Q: What does DFT (r2SCAN) give for Ba2Ag2O3 (C2/m)?
A: The static εr is 10.0.

Task: estimate the DFT (r2SCAN) result for AlZr₂ (I4/mcm, no. 140).
Answer: lowest zone-center optical phonon frequency (negative if imaginary) 102.8 cm⁻¹

Q: What does hybrid DFT (HSE06) give for Zr6AlO (R-3)?
A: The lowest zone-center optical phonon frequency (negative if imaginary) is 76.21 cm⁻¹.

Q: What does vdW-DF3-opt2 give for Si₄Ti₃W (Pmm2, no. 25)?
A: The electronic density of states near the Fermi level (within about 0.2 eV) is 0.510 states/eV per atom.